Simulation summary

Crystal & Symmetry & System & Theory & Remark & Result \\
\hline
HfNbTi2O8 & Pmmm & - & DFT (LDA) & - & near-Fermi-level density of states (DOS, window half-width ≈ 0.4 eV) 0.401 states/eV per atom \\
Pb₃SSe₂ & Immm & (100) slab, film 8.5 angstroms in thickness & DFT-HSE06 & - & calculated lowest direct bandgap 1.782 eV \\
RuWO₄ & Cmmm & O-site P (P(O)) (next to 2 Ru and 1 W), with 6.25% phosphorus & DFT (LDA) & - & near-Fermi-level density of states (DOS, window half-width ≈ 0.4 eV) 0.391 states/eV per atom \\
Pt₂Ti₂GeSi & R3m & (112̄0) slab, film 8.3 angstroms in thickness & DFT-r2SCAN & - & electron affinity χ 4.15 eV \\
SnGe2SiO8 & C2/m & neutral Sn-on-Ge antisite, 36-atom cell, from the pure elements & MACE-MPA-0 (machine-learned potential) & - & defect formation energy 0.29 eV \\
WGeSi & - & (001) thin film, film thickness ca. 12 Å, Miller indices {101} referred to the underlying tetragonal lattice & DFT (LDA) & - & calculated band-gap energy 0.00 eV \\
Al₅Cu₃Ru₂ & P4/mmm & - & vdW-DF2 & doubtful & near-Fermi-level density of states (DOS, window half-width ≈ 0.4 eV) 0.315 states/eV per atom \\
MnSe & C2/m & Se-site Cl (Cl(Se)), +2% biaxial strain in the (112̄0) plane, 1/18 doping & DFT-r2SCAN & doubtful & total magnetic moment per cell 0.000 μ_B; largest atomic spin magnetic moment 4.284 μ_B \\
PtSeTe & P3m1 & neutral Pt-site vacancy (V(Pt)), supercell of 27 atoms & DFT-PBEsol & - & near-Fermi-level density of states (DOS, window half-width ≈ 0.4 eV) 0.393 states/eV per atom \\
Si₄CGe₃ & Pm & neutral Si-site vacancy (V(Si)) (site 1 of 8), 32-atom supercell, elemental reference states & AM05 & doubtful: it includes the strain energy of another functional's geometry & defect formation energy 1.81 eV \\
CdI2-type RhTe₂ & - & (112̄0) slab, film 9.8 angstroms in thickness & DFT-PBEsol & - & WF 4.87 eV \\
WSSe & - & 2D sheet & DFT-HSE06 & doubtful & ionization potential (IP) 5.54 eV \\